r2SCAN meta-GGA predicts that the (001) surface of Li2MgGa [P4/nmm] has a work function of 2.74 eV.